First-principles data

PET-OMat-S+D3(BJ) (machine-learned potential) gives P substituting for S (site 1 of 7) in Hf2Zr2S7Se (P3m1) (1 in 28) a substitutional energy of 2.59 eV. LDA gives an In-for-Zn substitution in Mg4Au2Zn (R-3m) (1 in 7) (remark: doubtful: it includes the strain energy of another functional's geometry) a substitutional energy of 0.09 eV. PET-OMat-S+D3(BJ) (machine-learned potential) predicts that a Na-for-Ca substitution in cubic inverse perovskite Ca3GeO (1 in 24) (remark: doubtful: the cell's symmetry or starting geometry may have kept it from a lower structure) has a substitutional energy of 0.86 eV. PET-OMat-S (machine-learned potential) predicts that an Ag-for-Ir substitution in TiIrAu (C2/m) (1 in 12) has a substitutional energy of 0.91 eV. MACE-MPA-0 (machine-learned potential) gives P substituting for Se (next to 2 Cd, 1 Hg and 1 Zn) in Cd3Hg3Zn2Se8 (Cmm2) (1 in 16) a substitutional energy of 1.11 eV. r2SCAN gives a Cl-for-O substitution (next to 2 Ir and 1 W) in IrWO5 (Amm2) (1 in 20) a substitutional energy of 2.15 eV. r2SCAN gives a Sb-for-Bi substitution in Mg2ScBiO6 (R3) (1 in 4) (remark: doubtful) a substitutional energy of -2.54 eV. HSE06 predicts that Au substituting for Cu (next to 6 Pd and 2 Pt) in PtPd5Cu6 (C2/m) (1 in 18) (remark: doubtful: it includes the strain energy of another functional's geometry) has a substitutional energy of 0.41 eV. vdW-DF3-opt1 gives a Bi-for-Se substitution in Cu3SbSe4 (P-43m) (1 in 16) (remark: doubtful: it includes the strain energy of another functional's geometry) a substitutional energy of 1.09 eV. PET-MAD-S 1.6 (machine-learned potential) gives a Cs-for-Rb substitution (8-fold site) in Rb4CdCl6 (R-3c) (1 in 16) a substitutional energy of -0.06 eV. SevenNet-0+D3(BJ) (machine-learned potential) predicts that an O-for-N substitution (next to 1 Al and 3 Ga) in ordered Ga1.5Al0.5NP (P3m1) (1 in 8) has a substitutional energy of -2.29 eV. HSE06 gives a Zr-for-Cu substitution (site 2 of 2) in Cu2ZnGeTe4 (I-4) (1 in 8) (remark: doubtful: it includes the strain energy of another functional's geometry) a substitutional energy of 0.41 eV.